Computed values

SiH3F adsorbed on Si-terminated Mo3Si(110) by rev-vdW-DF2 (remark: this method missed its lab check) -> ΔE_ads (negative for stable adsorption) -1.56 eV, formation energy relative to HF(g), SiH4(g) and H2(g) -2.66 eV
gas-phase NH2⁺ formation via e⁻ + Hf(NH2)4 → Hf(NH2)3 + NH2⁺ + 2e⁻ by PBE0-D3(BJ)//ωB97X-D3(BJ) (remark: not checked against measurements) -> thermochemical reaction threshold ΔE(0 K) 15.51 eV